Simulation summary

rev-vdW-DF2 run on SiMe2(NMe2)2 adsorbed on Ru(0001), with a full layer of H in fcc hollows, molecularly adsorbed at 0.99 per nm² (remark: not checked against measurements; at best metastable, as a reacted form is lower in r2SCAN+rVV10) finished: adsorption energy (negative if bound) = -0.60 eV
RPA@PBEsol//r²SCAN+rVV10 run on SiMe3(NMe2) adsorbed on aminated monoclinic HfO2(001), with 3.8 bridging NH2 and 3.8 bridging OH per nm², molecularly adsorbed at 0.95 per nm² (remark: not checked against measurements; the surface is metastable, as it has a lower form) finished: adsorption energy (negative if bound) = -0.49 eV
rev-vdW-DF2 run on atomic Cl adsorbed on Mo(110) precovered with 14.3 Si per nm², 1.12 nm² cell (remark: this method missed its lab check on clean surfaces) finished: adsorption energy E_ads (negative = bound) = -3.33 eV, change in adsorption energy relative to the clean surface (positive = weaker binding) = 1.09 eV
RPBE-D3//r²SCAN+rVV10 run on BF3 adsorbed on a free monolayer of MoS2, with one top S in 16 missing, coverage 0.72 per nm², intact (remark: not checked against measurements) finished: adsorption energy (negative if bound) = -0.19 eV
rev-vdW-DF2 run on BuNH2 adsorbed on W(110), with half a layer of O in threefold hollows (2×1), molecularly adsorbed at 0.88 per nm² (remark: not checked against measurements) finished: adsorption energy (negative if bound) = -1.44 eV
rev-vdW-DF2 run on InCl3/CoSi2(111), clean surface, Si-Co-Si trilayer termination, molecularly adsorbed at 0.91 per nm² (remark: not checked against measurements; counts from the monomer, though the vapour can be largely dimers; at best metastable, as a reacted form is lower in r2SCAN+rVV10) finished: adsorption energy (negative if bound) = -2.35 eV
optB88-vdW//rev-vdW-DF2 run on AlClF2* on Al/Co-terminated CoAl(110) (remark: the same calculation in rev-vdW-DF2 missed its lab check) finished: adsorption energy E_ads (negative = bound) = -2.01 eV, formation energy ΔEf with respect to solid aluminum and gaseous HCl, HF and H2 = -5.82 eV
r²SCAN+rVV10//rev-vdW-DF2 run on BH2Cl adsorbed on Rh(111) (remark: the same calculation in rev-vdW-DF2 missed its lab check; some starts fell apart, so it may be short-lived; the slab's lower magnetic state isn't used) finished: adsorption energy E_ads (negative = bound) = -2.69 eV, reaction energy to form it from the gases BH3, HCl and H2 = -3.63 eV
rev-vdW-DF2 run on H2 on acac-precovered Ir(111) (3.1 acac/nm²), 1.61 nm² cell, acac: acetylacetonate (remark: this method missed its lab check on clean surfaces; an adsorbed state may be short-lived; only a state on top of the layer, and a chemisorbed one may have been missed; it may split as it lands; the layer has a lower arrangement that the search missed; the search may have missed a lower arrangement of the layer) finished: adsorption energy E_ads (negative = bound) = -0.05 eV
rev-vdW-DF2 run on MeSH adsorbed on TiN(111), with a full layer of O in the places of the next N, molecularly adsorbed at 1.08 per nm² (remark: not checked against measurements; an idealized termination) finished: adsorption energy (negative if bound) = -0.36 eV
rev-vdW-DF2//r²SCAN+rVV10 run on atomic O adsorbed on fluorinated β-Ga2O3(010), with 2.9 terminal F and 8.7 bridging F per nm², areal density of adsorbates: 0.73 nm⁻² (remark: not checked against measurements; the surface is metastable, as it has a lower form; a bond of the surface opens) finished: adsorption energy (negative if bound) = -1.86 eV, Ead referenced to 0.5 O2 = 1.22 eV
r²SCAN+rVV10 run on InMe3 adsorbed on Si(100)-(2×1), with one Cl on each dimer atom, coverage 0.85 per nm², intact (remark: not checked against measurements; at best metastable, as a reacted form is lower in r2SCAN+rVV10) finished: adsorption energy (negative if bound) = -0.42 eV
rev-vdW-DF2//r²SCAN+rVV10 run on HfCp(NMe2)3 adsorbed on AlN(0001), with NH2 on three in four of the top Al atoms and NH3 on the rest, molecularly adsorbed at 1.00 per nm² (remark: not checked against measurements; the slab has an unscreened polarization field) finished: adsorption energy (negative if bound) = -0.67 eV
RPBE//rev-vdW-DF2 run on CH3F on the Mo/Si-terminated (110) surface of tetragonal MoSi2 (remark: the same calculation in rev-vdW-DF2 missed its lab check) finished: adsorption energy E_ads (negative = bound) = 0.04 eV, reaction energy to form it from the gases CH4, HF and H2 = 1.25 eV
RPBE-D3//r²SCAN+rVV10 run on CH4 adsorbed on bare anatase TiO2(101), coverage 0.86 per nm², intact finished: adsorption energy (negative if bound) = -0.25 eV
RPBE-D3//r²SCAN+rVV10 run on CHF3 adsorbed on non-crystalline SiO2 after drying, with strained, exposed Si atoms and 1.4 free OH per square nanometre, molecularly adsorbed at 0.69 per nm² (remark: the same calculation in r2SCAN+rVV10 missed its lab check; one small patch, and a learned potential made the glass; the surface is metastable, as it has a lower form) finished: adsorption energy (negative if bound) = -0.33 eV